crystal  space group  method  largest spin moment on one atom [μB]
K2CrTa5O15  Cmmm  r2SCAN meta-GGA  3.170